Calculated properties

compound, system, functional, nearest surface Mo distance from adsorbate Al [Å], nearest surface Mo distance from adsorbate C [Å], nearest surface Mo distance from adsorbate H [Å], nearest surface Mo distance from adsorbate O [Å], length of the C–H bond in the adsorbed state [Å], length of the longest C-C bond within the adsorbed species [Å]
Al(acac) adsorbed on Mo(110), acac: acetylacetonate, rev-vdW-DF2, 2.64, 2.26, 2.04, 2.16, 1.16, 1.51